Calculated properties

crystal, space group, system, method, remark, result
trigonal Ta2N, "P-31m, trigonal", "Ge-for-N substitution, lowest-energy inequivalent site", PBEsol on r2SCAN geometries, not checked against measurements, E_sol(Ge) vs. bulk Ge and N2 6.26 eV
tin interstitial in amorphous Si4O5N2, -, "charge state 0, averaged over the lowest-energy site in each cell", r²SCAN, not checked against measurements; a learned potential made the glass, solution energy with respect to elemental bulk Sn 1.26 eV; solution energy relative to an isolated Sn atom -1.87 eV
nickel interstitial in amorphous Ta3N5, -, "charge state +2, EF at midgap, averaged over the lowest-energy site of each cell", r²SCAN, not checked against measurements; a learned potential made the glass, solution energy with respect to elemental bulk Ni -0.71 eV; solution energy relative to an isolated Ni atom -5.30 eV
PtAl2, Fm-3m, "interstitial F, most stable site, F next to 2 Al, host Pt displaced off the lattice sites, F taken from F2 gas", PBEsol on rescaled r2SCAN geometries, "not checked against measurements; the lowest interstitial has a host atom off its site, which may take a high barrier to reach; in the undisturbed crystal it would dissolve less, bind to vacancies more strongly and perhaps move faster", solution energy E_sol excluding zero-point energy -2.19 eV; energy of dissolution (r2SCAN ZPVE included) -2.18 eV
molybdenum interstitial in amorphous MgAl2O4, -, "charge state +3, EF at midgap, averaged over the lowest-energy site of each cell", HSE06 on r2SCAN geometries, not checked against measurements; a learned potential made the glass, solution energy relative to an isolated Mo atom -3.28 eV
W2N, I41/amd, Bi on N's site, RPBE on r2SCAN geometries, not checked against measurements; the host's order may not be its lowest, E_sol(Bi) vs. bulk Bi and N2 11.04 eV
an extra B atom in amorphous Ti42C17N41, -, "relaxed from the largest voids, mean over sites", r²SCAN, not checked against measurements; a learned potential made the glass, solution energy with respect to elemental bulk B -0.06 eV
an extra Ti atom in amorphous HfAl2O5, -, "charge +2, Fermi level at mid-gap, mean over cells' lowest sites", r²SCAN, not checked against measurements; a learned potential made the glass; the glass settled further in some cells, solution energy with respect to elemental bulk Ti -1.38 eV; solution energy relative to an isolated Ti atom -6.02 eV
hexagonal Ti2AlC, "P6_3/mmc, hexagonal", "fluorine trapped by the titanium vacancy, F adjacent to 3 Ti, after one lattice Al hops into the Ti vacancy, counting the cost of creating the vacancy, F2 gas as F source, pure Ti as sink for the removed atom", r²SCAN, not checked against measurements, solution energy E_sol excluding zero-point energy -0.58 eV; ZPE-corrected solution energy -0.56 eV
hexagonal TaN, "P-6m2, hexagonal", interstitial Re, PBEsol on r2SCAN geometries, not checked against measurements, Re defect formation energy (reference: elemental bulk Re) 13.77 eV
cubic Al3Sc, "Pm-3m, cubic", Be-for-Al substitution, PBEsol on r2SCAN geometries, not checked against measurements, dissolution energy of Be with elemental bulk Be and Al as reference states 0.71 eV
trigonal V2N, "P-31m, trigonal", interstitial Sn, optB86b-vdW on r2SCAN geometries, not checked against measurements, Sn defect formation energy (reference: elemental bulk Sn) 7.12 eV
an extra Rh atom in amorphous Zr2Al2O7, -, "charge +3, Fermi level at mid-gap, mean over cells' lowest sites", DD-PBE0 on r2SCAN geometries, not checked against measurements; a learned potential made the glass, solution energy relative to an isolated Rh atom -2.06 eV
LaAlO3 in the amorphous state, -, "one H2 molecule, most favorable site in one cell, center to nearest glass atom 2.4 Å before insertion, shortest contact after insertion 2.29 Å for H–O", r2SCAN on r2SCAN+rVV10 geometries, not checked against measurements; a learned potential made the glass, "incorporation energy E_inc (free-gas reference, negative means bound) 0.21 eV"
interstitial Ti in a-SiCN:H with 39 at.% H, -, "charge state 0, averaged over the lowest-energy site in each cell", r²SCAN, not checked against measurements; the glass is a bond-switching model, solution energy with respect to elemental bulk Ti 0.50 eV; solution energy relative to an isolated Ti atom -4.14 eV
RuSi, Pm-3m, interstitial Cr, optB86b-vdW on r2SCAN geometries, not checked against measurements; it pushes an atom of Si off its site, Cr defect formation energy (reference: elemental bulk Cr) 6.35 eV